First-principles data

Mg11InSe4S8 (space group P1, no. 1) by r2SCANh -> calculated Eg (with SOC) 1.63 eV, ΔE vs. competing phases 74 meV atom⁻¹
Be2B2PN5 (space group C2) by TASK -> excess of the minimum direct energy gap over Eg (DFT, TASK functional) 0.33 eV
AcInO3 (space group Pnma, no. 62), neutral O vacancy (V_O) by r2SCAN -> vacancy-induced change in total magnetic moment 0.00 Bohr magnetons
NiPt3 (space group P6_3/mmc, no. 194) by r2SCAN -> ΔEf 0.0 eV per atom
PbP2O7 (space group P-1, no. 2) by HSE06 -> calculated energy band gap 4.0 eV
Ca15PoS14 (space group Immm) by r2SCANh -> ΔEf -2.4 eV per atom
TiInB (space group Cmmm, no. 65) by r2SCAN -> density ρ 6.22 g cm⁻³, crystal binding energy relative to isolated atoms 5.01 eV per atom, N(EF) 0.296 per eV per atom
Cs6Rb3Al3H4F14 (space group Immm, no. 71) by r2SCAN -> density ρ 4.23 g cm⁻³, ΔE vs. competing phases 7 meV atom⁻¹, crystal binding energy relative to isolated atoms 4.03 eV per atom
Sn3O4 (tritin tetroxide) (space group P2_1/c, no. 14) by derived from HSE06, and from the study of doping limits (r2SCAN+rVV10, against HSE06's band edges) -> energy difference between the n-type and p-type doping limits 2.68 eV
TaPd3Au4 (space group P4mm, no. 99) by r2SCAN -> atomic volume 16 Å³/atom
La2Ru3Ge5 (space group Ibam, no. 72), (011) facet by r2SCAN -> surface energy γ 1.3 J m-2
L12 Ni3Ge, (100) facet by r2SCAN (remark: on the Ni side of (100), with the saddle 0.24 eV below the gas) -> r2SCAN H2O(g) dissociative chemisorption barrier 0.00 eV
Ni16Ge15Bi (space group Pm, no. 6) by r2SCAN -> modulus of rigidity 55 GPa, modulus of elasticity in tension 147 GPa
Tl23Cu7AuTcBr48 (space group P-1, no. 2) by r2SCAN+U+rVV10 (remark: the magnetic order is undecided) -> net magnetization 0.0 Bohr magnetons per atom
NiFeTh3N5 (space group C2/m, no. 12) by r2SCAN+rVV10 -> incompressibility 204 GPa
NaAgMgSiO4 (space group Pc, no. 7) by r2SCAN -> ΔEf -2.3 eV per atom
CaYThSb3 (space group Imm2, no. 44) by r2SCAN -> atomic volume 32 Å³/atom
NiHf3S6 (space group Pnma, no. 62) by r2SCAN -> incompressibility 96 GPa
Sc2Hf3Ir3Cu2Sn2Sb3 (space group P3m1, no. 156) by r2SCAN -> atomic volume 20 Å³/atom
PaTaC2 (space group Pnma, no. 62), (012) facet by r2SCAN -> surface energy γ 2.7 J m-2
Cu5Au4Si (space group Cmmm, no. 65) by r2SCAN -> net magnetization 0.0 Bohr magnetons per atom
NaBaV3O9 (space group P-6c2) by r2SCAN -> ΔEf -2.7 eV per atom
KCu2Au3 (space group P6/mmm, no. 191) by r2SCAN+rVV10 -> density ρ 11.19 g cm⁻³, ΔE vs. competing phases 57 meV atom⁻¹, crystal binding energy relative to isolated atoms 3.55 eV per atom, N(EF) 0.26 per eV per atom
Hf5Te3 (space group P6_3/mcm, no. 193) by r2SCAN -> calculated energy band gap 0.0 eV
LaGaN (space group Cmcm, no. 63), (001) facet by r2SCAN+rVV10 (remark: perhaps lowered by a distortion) -> surface energy γ 1.1 J m-2
Sc2Zr7N10 (space group C2/m) by r2SCAN -> density ρ 6.12 g cm⁻³, ΔE vs. competing phases 22 meV atom⁻¹, crystal binding energy relative to isolated atoms 6.98 eV per atom, N(EF) 0.22 per eV per atom
NdAsO4 (space group P21/c) by r2SCAN -> modulus of rigidity 53 GPa, modulus of elasticity in tension 139 GPa
Cs2BaSiO4 (space group C2/m, no. 12) by LDA -> atomic volume 19 Å³/atom
Mg15BeSnSi15As24P8 (space group P1, no. 1), (102) facet by r2SCAN (remark: may be polar) -> surface energy γ 0.8 J m-2
TiRuCl6 (space group Fdd2, no. 43), (110) facet by learned potential, on a structure that it relaxed and DFT didn't -> MLIP adsorption energy of H (MLIP-relaxed structure, no DFT relaxation) 0.26 eV, E_ads of CO (MLIP energy and geometry, no DFT relaxation) -1.66 eV, E_ads of N2 (MLIP energy and geometry, no DFT relaxation) -0.55 eV
Bi2Ti4O11 (bismuth tetratitanate) (space group C2/m, no. 12) by HSE06 -> calculated smallest direct band-gap energy Eg,dir 3.99 eV, calculated Eg (with SOC) 3.37 eV; vs observed: Bi2Ti4O11 (monoclinic, C2/c): optical gap 3.24 eV (powder, UV-Vis diffuse reflectance)
Mn2FeH6 (space group Fm-3m, no. 225) by r2SCAN -> modulus of rigidity 59 GPa, modulus of elasticity in tension 145 GPa